Calculated properties

According to r2SCAN+rVV10, a substrate-free ZrO2 film with a thickness of 8 cation layers, cut parallel to the (101) plane of the polar Pca21 crystal (polar axis: c, biaxial strain: -3%, adsorbates per 35 Å² cell: 1 OH⁻ (positive face) + 1 H⁺ (negative face)) (remark: not checked against measurements) has an average Bader charge per cation in cation layer 7 from the P+ surface of 2.66 e and an average Bader charge per cation in cation layer 8 from the P+ surface of 2.61 e.

At the r2SCAN+rVV10 level, a freestanding Hf0.5Zr0.5O2 membrane with (011) faces and 8 cation layers, derived from the monoclinic P21/c polymorph (alternate-plane Hf/Zr ordering, ε_biaxial = +1.5%, bare surfaces) (remark: not checked against measurements) shows a cation Bader charge averaged over cation layer 7 (layer 1 at the face with the higher vacuum level) of 2.65 e and a cation Bader charge averaged over cation layer 8 (layer 1 at the face with the higher vacuum level) of 2.60 e.

According to r2SCAN+rVV10, a free-standing (110) film of 16 cation layers cut from zinc blende (F-43m) AlN (indexed on a 4.4 × 4.4 × 4.4 Å cell, bare) (remark: not checked against measurements) has an avg. cation Bader charge, cation layer no. 7 from surface, avg. of both faces of 2.41 e and an avg. cation Bader charge, cation layer no. 8 from surface, avg. of both faces of 2.41 e.

At the r2SCAN+rVV10 level, a substrate-free HfO2 film with a thickness of 8 cation layers, cut parallel to the (101) plane of the polar Pca21 crystal (polar axis along c, each face with 1 extra O in peroxide form per 36 Å² surface cell) (remark: not checked against measurements; it may have no barrier to the lower form; only metastable) shows an average Bader charge per cation in cation layer 7 from the P+ surface of 2.64 e and an average Bader charge per cation in cation layer 8 from the P+ surface of 2.60 e.

At the r2SCAN+rVV10 level, a freestanding (100)-oriented film of rocksalt MgO (Fm-3m, 8 cation layers thick) (2×2 slab, coverage of 4 HF per 35 Å² on each face) (remark: not checked against measurements; it may have no barrier to the lower form; sensitive to the arrangement of H; only metastable) shows a cation Bader charge averaged over cation layer 7 (layer 1 at the face with the higher vacuum level) of 1.67 e and a cation Bader charge averaged over cation layer 8 (layer 1 at the face with the higher vacuum level) of 1.69 e.

According to r2SCAN+rVV10, a (010)-oriented freestanding β-Ga2O3 (C2/m) film 10 cation layers thick (planes indexed using lattice constants 12.2, 3.0, 5.8 Å, after adsorption of 3 HCl on each face of the 69 Å² cell) (remark: not checked against measurements; sensitive to the arrangement of H) has a cation Bader charge averaged over cation layer 7 (layer 1 at the face with the higher vacuum level) of 1.96 e, a cation Bader charge averaged over cation layer 8 (layer 1 at the face with the higher vacuum level) of 1.96 e, a cation Bader charge averaged over cation layer 9 (layer 1 at the face with the higher vacuum level) of 1.96 e and a cation Bader charge averaged over cation layer 10 (layer 1 at the face with the higher vacuum level) of 1.87 e.

According to r2SCAN+rVV10, a free-standing (110) film of 16 cation layers cut from rock salt (Fm-3m) GaN (bare) (remark: not checked against measurements) has an avg. cation Bader charge, cation layer no. 7 from surface, avg. of both faces of 1.73 e and an avg. cation Bader charge, cation layer no. 8 from surface, avg. of both faces of 1.74 e.